Calculated properties

When Ca₂LaRuO₆ in Pc, monoclinic (start: r²SCAN) is calculated with spin-polarised G0W0 from r2SCAN, the lowest empty d level relative to the conduction band minimum (G0W0 on top of r²SCAN) is 0.00 eV.
When NaYMnWO₆ in P2₁, monoclinic (start: r²SCAN) is calculated with spin-polarised G0W0 from r2SCAN, the lowest empty d level relative to the conduction band minimum (G0W0 on top of r²SCAN) is 0.00 eV.